Computed values

PaCuP2 (space group I4/mmm) was studied in DFT-r2SCAN, where its unscreened plasma energy of free electrons equals 2.95 eV, its least unscreened plasma energy over polarisations equals 1.32 eV, its lowest plasmon equals 17.96 eV, its sunlight absorbed by an opaque piece equals 48 %, its daylight through a 10 nm film equals 18 % and its width of hyperbolic range equals 0.00 eV.

Within DFT-r2SCAN, Ta3W (space group R-3m, no. 166) is found to have a unscreened plasma energy of free electrons of 8.01 eV, a least unscreened plasma energy over polarisations of 7.85 eV, a lowest plasmon of 23.52 eV, a sunlight absorbed by an opaque piece of 34 %, a daylight through a 10 nm film of 28 % and a width of hyperbolic range of 0.00 eV.

Ag3Se4Ti (space group P-43m, no. 215) was studied in r2SCAN+rVV10, where its unscreened plasma energy of free electrons equals 2.05 eV, its lowest plasmon equals 0.86 eV, its width of clear window above plasmon equals 0.35 eV, its sunlight absorbed by an opaque piece equals 77 %, its daylight through a 10 nm film equals 83 % and its mean interband ε2 from 800 to 2500 nm equals 1.5.

Within r2SCAN+rVV10, NbTe8Zr3 (space group R-3m, no. 166) is found to have a unscreened plasma energy of free electrons of 2.38 eV, a least unscreened plasma energy over polarisations of 0.85 eV, a lowest plasmon of 17.10 eV, a sunlight absorbed by an opaque piece of 59 %, a daylight through a 10 nm film of 61 % and a width of hyperbolic range of 0.34 eV.